Simulation summary

Formula, Space group, Functional, Remark, net magnetization [μB per atom]
MgIn2S4 (magnesium thioindate), P3m1, r2SCAN meta-GGA, -, 0.00
Cs2ZnClF3, Pnma, r2SCAN meta-GGA, -, 0.00
Ho5Ni3Be, C2/m, r2SCAN meta-GGA, 4f moments left out, 0.05
YZnAl, Imma, r2SCAN meta-GGA, -, 0.00
NaRuO3, R-3c, r2SCAN meta-GGA, -, 0.00
YbLu2Te4, Cm, r²SCAN+rVV10, -, 0.00
PrRu2Zn2B, P4/mmm, DFT (PBE), 4f moments left out, 0.00
CaYIr3Al, P-6m2, r2SCAN meta-GGA, -, 0.00
Ca2BeN2, C2/m, r²SCAN+rVV10, -, 0.00
HfReC2, P63/mmc, DFT (PBE), -, 0.00
U2TaWN6, P-1, r2SCAN meta-GGA, -, 0.00
MnBr2 (manganese dibromide), C2/m, r²SCAN+U, the magnetic order is undecided, 1.00
La4Mn2PdPtO12, P-1, r²SCAN+U, -, 0.00
ZrOs2Zn, Fm-3m, r2SCAN meta-GGA, -, 0.00
C14 YMg2, P63/mmc, r2SCAN meta-GGA, -, 0.00
Mg(SO3F)2·2H2O, P-1, r²SCAN+rVV10, -, 0.00
Ba3Mn2O5(OH)2, C2, r²SCAN+rVV10, -, 0.00
DyPtAl, P-62m, DFT (PBE), 4f moments left out, 0.00
Sr2MnNF5, C2/m, r²SCAN+U, -, 0.00
Rh2O3, P3m1, r2SCAN meta-GGA, -, 0.00
NaAgAl2S4, Pc, DFT (PBE), -, 0.00
AlTaP2N6, C2/c, r2SCAN meta-GGA, -, 0.00
PdBrCl, P-1, rev-vdW-DF2, -, 0.00
Eu2H2(BH4)Br, Pmm2, r2SCAN meta-GGA, -, 1.40
In2Te3 (diindium tritelluride), Imm2, r2SCAN meta-GGA, -, 0.00
antiperovskite Sc3InC, -, DFT (PBE), -, 0.00
Sc2Pt2Pb, P4/mbm, r2SCAN meta-GGA, -, 0.00
NaGe2N3, C2/c, r2SCAN meta-GGA, -, 0.00
RbRuBr6, R-3m, r²SCAN+rVV10, -, 0.00
U2BiH2, I4/mmm, DFT (PBE), -, 1.33
Ti4V2Cu3, I4/mmm, DFT (PBE), -, 0.00
CeOs4B4, P42/n, r2SCAN meta-GGA, -, 0.00